HgZnCd2SSe3 in Cm; Stillinger-Weber (force field); incompressibility: 60 GPa